When an ordered monolayer of the silanetriol C18H40O3Si (O-H* + R-Si(OH)3 → O-Si(OH)2R* + H2O, R = octadecyl) on Si(111), with one OH on each top Si atom (surface density 3.91 molecules per nm², 2 in each cell) is calculated with rev-vdW-DF2 (remark: this kind of calculation missed its lab check; such tilts were far too large; the silanes aren't cross-linked), the average tail tilt angle from the surface normal is 46.5 degrees.